DFT results

DFT (PBEsol) gives trigonal ZrNbSn$_{4}$S$_{6}$Se$_{6}$ (#156) (remark: doubtful: it includes the strain energy of another functional's geometry) an energy of mixing from NbSn2S3Se3 and ZrSn2S3Se3 in the P3m1 structure of 2.878 meV/atom.